With r2SCAN on HSE06 geometries, we obtain for N replacing O complexed with Zr replacing Al (NO–ZrAl) in corundum (Al2O3) (charge -1, spin 1/2, about C1 symmetry, nucleus: O with 3 Al at 1.79 to 1.99 Å and 1 Zr at 2.09 Å, 2.09 Å from the atom with the most spin) (remark: in a test radical the isotropic part was over 25% off the all-electron value) an a_iso(¹⁷O) of -4.41 MHz and an anisotropic ¹⁷O hyperfine coupling constant b (A∥ = a + 2b) of -5.33 MHz.

Calculations on Al replacing Hf complexed with a vacancy on the O sublattice (AlHf–VO) in ferroelectric orthorhombic HfO2 (charge +2, spin 1/2, on the O site with 4 Hf at a mean 2.18 Å, about C1 symmetry, nucleus: O with 1 Al at 1.93 Å and 2 Hf at 2.32 to 2.50 Å, with the most spin) with r2SCAN on HSE06 geometries (remark: the electron may be partly the host's own; in a test radical the isotropic part was over 25% off the all-electron value) yield an a_iso(¹⁷O) of -87.3 MHz and an anisotropic ¹⁷O hyperfine coupling constant b (A∥ = a + 2b) of -106 MHz.

Calculations on Sb replacing Hf (SbHf) in HfZrO4 (Pc) (polar orthorhombic phase, Hf and Zr in alternate (001) planes, charge 0, spin 1/2, about C1 symmetry, nucleus: O with 1 Hf at 2.06 Å and 2 Zr at 2.06 to 2.18 Å, 2.59 Å from the atom with the most spin) with DD-PBE0 on HSE06 geometries (remark: this charge is never the stable one) yield an a_iso(¹⁷O) of -31.5 MHz, an anisotropic ¹⁷O hyperfine coupling constant b (A∥ = a + 2b) of -5.38 MHz, a ¹⁷O quadrupolar coupling constant CQ of -1.31 MHz and a ∫(ρ↑ − ρ↓) dV over the atom's Voronoi cell of 0.046 electrons.

With HSE06, we obtain for As on Ga's site in beta-Ga2O3 (C2/m) (charge +1, spin 1/2, on the Ga site with 4 O at a mean 1.84 Å, about Cs symmetry, nucleus: O with 1 As at 1.77 Å and 2 Ga at 1.90 to 2.11 Å, 1.77 Å from the atom with the most spin, mean of 2 alike) (remark: this charge is never the stable one) an a_iso(¹⁷O) of -51.6 MHz, an anisotropic ¹⁷O hyperfine coupling constant b (A∥ = a + 2b) of -9.89 MHz, a ¹⁷O quadrupolar coupling constant CQ of 7.89 MHz, an electric field gradient asymmetry parameter of 0.79, a ∫(ρ↑ − ρ↓) dV over the atom's Voronoi cell of 0.055 electrons and a site-projected net spin of s character (PAW sphere) of 0.006 electrons.

With HSE06, we obtain for C on O's site next to Zr on Si's site in α-quartz SiO2 (P3221) (charge +1, spin 1/2, about C1 symmetry, nucleus: O with 2 Si at 1.60 to 1.61 Å, 3.12 Å from the atom with the most spin) (remark: a lower, rearranged state exists) an a_iso(¹⁷O) of -4.58 MHz, an anisotropic ¹⁷O hyperfine coupling constant b (A∥ = a + 2b) of -1.06 MHz, a ¹⁷O quadrupolar coupling constant CQ of -5.32 MHz, an electric field gradient asymmetry parameter of 0.18, a ∫(ρ↑ − ρ↓) dV over the atom's Voronoi cell of 0.009 electrons and a site-projected net spin of s character (PAW sphere) of 0.001 electrons.

Calculations on Al replacing Zr complexed with Ta replacing Zr (AlZr–TaZr) in baddeleyite (ZrO2) (charge -1, spin 1/2, about C1 symmetry, nucleus: O with 3 Zr at 2.14 to 2.26 Å and 1 Ta at 2.21 Å, 2.21 Å from the atom with the most spin) with DD-PBE0 on HSE06 geometries yield an a_iso(¹⁷O) of 3.06 MHz, an anisotropic ¹⁷O hyperfine coupling constant b (A∥ = a + 2b) of -2.25 MHz, a ¹⁷O quadrupolar coupling constant CQ of -1.51 MHz and a ∫(ρ↑ − ρ↓) dV over the atom's Voronoi cell of 0.035 electrons.

With r2SCAN on HSE06 geometries, we obtain for Ge replacing La complexed with an O self-interstitial (Ge(La)–O(i)) in hexagonal La2O3 (charge +2, spin 1/2, about C1 symmetry, nucleus: O with 1 Ge at 1.77 Å and 3 La at 2.64 to 2.65 Å, 2.71 Å from the atom with the most spin) (remark: in a test radical the isotropic part was over 25% off the all-electron value) an a_iso(¹⁷O) of -4.55 MHz and an anisotropic ¹⁷O hyperfine coupling constant b (A∥ = a + 2b) of -4.72 MHz.

With HSE06, we obtain for a vacancy on the Ge sublattice complexed with an interstitial H atom (V(Ge)–H(i)) in hexagonal GeO2 (charge 0, spin 1/2, about C1 symmetry, nucleus: O with 1 O at 1.45 Å and 1 Ge at 1.81 Å, part of the defect, 2.93 Å from the atom with the most spin) an a_iso(¹⁷O) of -0.29 MHz, an anisotropic ¹⁷O hyperfine coupling constant b (A∥ = a + 2b) of -0.55 MHz, a ¹⁷O quadrupolar coupling constant CQ of -18.2 MHz, an electric field gradient asymmetry parameter of 0.60 and a ∫(ρ↑ − ρ↓) dV over the atom's Voronoi cell of 0.001 electrons.